Within r2SCAN+SOC, HfSe₄ in No. 124 is found to have a ΔHf of -0.85 eV/atom.
Within mBEEF, the (010) surface plane of Pb₃SeTe₂ in No. 15 (20.2 Å slab) is found to have an electron affinity of 4.14 eV.
Within r²SCAN, the (100) surface plane of CuAl₂AsSe₂ in No. 119 (3.9 Å slab) is found to have an average nearest-neighbor distance of 2.359 angstrom, a height difference between the highest and lowest nuclei in the film of 4.324 angstrom and a separation of the closest pair of atoms of 2.330 angstrom.
YSc2N3 in P21/m was studied in GGA-PBEsol, where its isotropic shear modulus μ (Hill approximation) equals 145.0 GPa, its Hill-averaged Young's modulus equals 347.7 GPa, its Poisson's ratio (Voigt–Reuss–Hill average) equals 0.199, its polycrystalline longitudinal sound velocity equals 8.781 km s⁻¹, its transverse acoustic velocity vT in polycrystalline form equals 5.381 km s⁻¹ and its Debye temperature from elastic constants equals 768.0 K.
Within r²SCAN, Sr₃Pt₄Al₄ in No. 121 is found to have a unit-cell parameter a of 7.849 angstrom and a c of 7.862 angstrom.
Within HSE, the (001) surface of CaAuIn2 in Cmcm (11.3 Å film) (remark: doubtful: it includes the strain energy of another functional's geometry) is found to have a surface energy σ of 0.98 J/m^2.
Within GGA-PBEsol, the (110) surface plane of post-perovskite calcium iridate (6.0 Å slab) is found to have an E_vac − EF of 4.53 eV.
Within EAM (force field), Co₄Pd₄PtNi₄ in No. 87 is found to have a bulk elastic modulus of 178 GPa.
Au_Cu in Mg₂NiCu in No. 225 (on 1 of 8 sublattice sites) was studied in SCAN+rVV10 (remark: doubtful: it includes the strain energy of another functional's geometry), where its substitution energy equals -1.29 eV.
Ni_Sn in Cu3Au-type Pt₃Sn (on 1 of 8 sublattice sites) was studied in GGA-PBEsol (remark: doubtful), where its total spin moment ms of the cell equals 1.815 μ_B.
As_O in tetragonal rutile stannic oxide (As doping level: 6.25%) was studied in PBEsol+SOC, where its total spin moment ms of the cell equals 0.924 μ_B, its maximum spin magnetic moment on a single atom equals 0.341 μ_B and its maximum absolute m_orb over all atomic sites equals 0.006 μ_B.
Within vdW-DF, Mn substituting for Cr in HCrO2 in Pc (1 in 12) is found to have a calculated widest DOS gap near the Fermi level EF of 0.509 eV and a calculated highest occupied to lowest unoccupied eigenvalue gap of 0.225 eV. In the lab, HCrO2 (phase not stated) shows an optical gap of 3.0 eV (n-type inner layer of passive film on Cr, pH 8.5 buffer, photocurrent spectroscopy).
Within r²SCAN, the (001) surface of CrNi2 in I4/mmm (21.3 Å film) is found to have an average nearest-neighbor distance of 2.432 angstrom, a height difference between the highest and lowest nuclei in the film of 19.49 angstrom and a separation of the closest pair of atoms of 2.422 angstrom.
Within HSE, Sn_In (site 1 of 3) in Ti₆TaIn₅ in No. 65 (Sn doping level: 6.67%) is found to have an average DOS within approximately ±0.4 eV of the Fermi level of 0.639 states/eV per atom.
CrTi₂TaN₄ in No. 10 was studied in GGA-PBEsol, where its average DOS within approximately ±0.4 eV of the Fermi level equals 0.584 states/eV per atom, its electron spin polarization in an energy window around EF equals 12.03 % and its maximum spin magnetic moment on a single atom equals 1.612 μ_B.
Within GGA-PBEsol, the (110) surface plane of BaPdCuGa₂ in No. 129 (10.9 Å slab) is found to have a surface energy σ of 0.89 J/m^2.
Within GGA-PBEsol, Vac_Ir× in W₂IrCo in No. 123 (32-atom supercell, referenced to the pure elements) is found to have a formation enthalpy of 4.01 eV.
Within DFT-LDA, trivanadium heptoxide in No. 59 (remark: doubtful: the moment doesn't fit the electron count, so bands are partly filled on this k-mesh) is found to have a maximum spin magnetic moment on a single atom of 0.473 μ_B.
Ga_Hg (site 1 of 2) in Hg₂GeSiAs₄ in No. 82 (on 1 of 8 sublattice sites) was studied in HSE, where its calculated highest occupied to lowest unoccupied eigenvalue gap equals 0.000 eV.
Within GGA-PBEsol, Ta_Hf in CaHfIr in No. 129 (on 1 of 8 sublattice sites) is found to have an average DOS within approximately ±0.4 eV of the Fermi level of 0.877 states/eV per atom.
Within HSE06+D3(BJ), a 2D slab of Hf₃ZrSeTe₇ in No. 8 (1 ML) is found to have a valence band maximum below the vacuum level of 4.91 eV.
A neutral H interstitial in HgO in C2/c (36-atom cell, Hg-rich) was studied in r2SCAN+D3(BJ), where its formation enthalpy equals 0.09 eV.
Within DFT-LDA, W_Ti (site 4 of 5) in Ti₅VC₂N₄ in No. 8 (on 1 of 15 sublattice sites) is found to have an average DOS within approximately ±0.4 eV of the Fermi level of 0.408 states/eV per atom.
Within GGA-PBEsol, Sc₃Pd₂ in No. 127 is found to have a volume per atom of 19.2 A^3/atom.